Q: What does DFT (r2SCAN) give for TlGaF6 in R-3?
A: The density ρ is 6.072 g cm⁻³, the cell length a is 5.088 Å, the c lattice constant is 14.20 Å and the ⟨d_NN⟩ (Tl site, 6-fold coordination) is 2.175 Å.

Q: What does DFT (r2SCAN) give for rhombohedral IrCo2CuAl4 in R-3m (remark: doubtful: the cells may be in different spin or electronic states, so their differences needn't come from the stated change)?
A: The density ρ is 8.136 g cm⁻³, the mean nearest-neighbour distance is 2.506 Å, the cell length a is 4.111 Å, the c lattice constant is 20.15 Å and the ⟨d_NN⟩ (Cu site, 8-fold coordination) is 2.506 Å.